Computed values

Sn2Ge2SSe3 in Pm, +1.5% biaxial strain in the (001) plane
functional: r²SCAN+rVV10
longest Ge bond length in the first coordination shell: 2.598 Å
lattice strain perpendicular to the (001) planes: -0.892 %

AlSc$_2$P$_3$ in P$\bar{6}$m2
functional: GGA-PBEsol
cell volume per atom: 18 Å³/atom

Ge$_4$Si$_3$C in Cm
functional: LDA
density of electronic states g(E) within roughly 0.2 eV on either side of the Fermi level: 0.117 states/eV per atom

ordered Ga$_{0.5}$Al$_{0.5}$P in P3m1
functional: GGA-PBEsol
lowest zone-center optical phonon frequency (negative if imaginary): 88.34 1/cm

InAg$_3$ in P$\bar{3}$m1, +1.2% biaxial strain in the (0001) plane
functional: WC
density of electronic states g(E) within roughly 0.2 eV on either side of the Fermi level: 0.280 states/eV per atom
mean Fermi velocity ⟨v$_F$⟩: 11.36 10⁵ m/s

Fe$_7$O$_8$ in R$\bar{3}$m, -4.5% uniaxial strain along [0001]
functional: GGA-PBEsol
total magnetic moment per atom: 0.3 μB/atom

CsLiCoF4 in P4/mmm
functional: PBEsol+U
total magnetic moment per atom: 0.0 μB/atom

ordered Si$_{0.5}$Sn$_{0.5}$ in P6$_3$mc, started as P63mc (form 1)
functional: GGA-PBEsol
cell volume per atom: 27 Å³/atom

ZnMg$_2$O$_3$ in C2/m, -3% biaxial strain in the (001) plane, other dimensions held
functional: PBE+D3
calculated smallest valence-to-conduction band gap at the same k-point: 3.372 eV

wolframite-type scandium niobate in P2/c
functional: r²SCAN
Debye temperature from elastic constants: 559.9 K

PbHgLi$_2$ in P6$_3$/mmc
functional: GGA-PBEsol
remark: doubtful: differences from other cells or methods may come from unequal k-meshes, smearings or other settings; without LO-TO splitting
highest optical phonon frequency at Γ: 346 1/cm

CrHfCN in P3m1
functional: GGA-PBEsol
ρ: 10.69 g/cm³
mean nearest-neighbour distance: 2.107 Å
a-axis lattice constant: 2.888 Å
lattice parameter c: 5.516 Å
mean bond length between the Cr site and its 6 nearest neighbours: 2.061 Å

AlYO3 in P3m1
functional: r²SCAN
directionally averaged hole effective mass (harmonic mean): 1.338 m₀

Al$_2$Ba$_3$Si$_2$ in Immm, +3% biaxial strain in the (100) plane
functional: LDA
density of electronic states g(E) within roughly 0.2 eV on either side of the Fermi level: 0.552 states/eV per atom
energy difference ΔE with respect to the unstrained lattice: 13.10 meV atom⁻¹
avg. in-plane stress (+ = tension): 2.299 GPa

WMoS4 in P-6m2, -1% uniaxial strain along [11-20]
functional: GFN1-xTB (tight binding)
remark: doubtful: it relaxed to a cell whose proportions differ from the given one's by over 8%
lowest zone-center optical phonon frequency (negative if imaginary): 22.04 1/cm

MoReS3Te in P3m1
functional: PBE+D3(BJ)
density of electronic states g(E) within roughly 0.2 eV on either side of the Fermi level: 0.360 states/eV per atom